Computed values

molybdenite (MoS$_2$) (space group P6$_3$/mmc, hexagonal), substitutional niobium impurity at the molybdenum site (Nb$_\text{Mo}$), 2H polytype, at the measured lattice, charge -1, atom: Mo with 6 S at 2.40 to 2.41 Å, 3.2 Å from the defect; HSE06 ΔSCF on r2SCAN geometries (remark: such values missed their lab check, which had only other elements); Mo 3d binding energy shift with respect to the pristine bulk: -0.51 eV
4H-SiC, substitutional vanadium impurity at the silicon site adjacent to antisite carbon on the silicon sublattice, 4H polytype, charge -1, spin 1, on the quasi-cubic site of Si and the quasi-cubic site of Si, about C1 symmetry, nucleus: V with 4 C at 2.01 to 2.05 Å, part of the defect and with the most spin; HSE06 (remark: not checked against measurements); ⁵¹V nuclear quadrupole coupling constant (NQCC): -2.48 MHz; electric field gradient asymmetry parameter: 0.88
Al$_3$Zr (space group I4/mmm, tetragonal), free-standing 0.47 nm diameter [100] nanowire, D0₂₃ structure, 4 atoms per repeat unit, composition Al$_3$Zr; r2SCAN (remark: magnetic here, unlike the bulk, perhaps spuriously); mean change in bond length after relaxation, relative to the as-cut structure: -6.0 %; maximum wire width measured from nucleus to nucleus: 2.7 Å
amorphous In-Ga-Zn oxide (In:Ga:Zn = 2:1:3), O atom (bonded to 1 In and 3 Zn; 3.48 Å from the defect) at an O vacancy with one H 2.6 Å away (charge -1; as H on metal; the missing O was bonded to 3 In and 1 Zn; the metals nearest to the vacant site are In at 1.8 Å, Zn at 2.3 Å, In at 2.3 Å, In at 2.6 Å and Zn at 2.8 Å); HSE06 on r2SCAN geometries (remark: such values missed their lab check; a learned potential made the glass; it may ionize in a larger cell; metals trap two of the electrons, and in HSE06 such forms are almost never as stable as charge +1); ¹⁷O QCC (C_Q): -2.72 MHz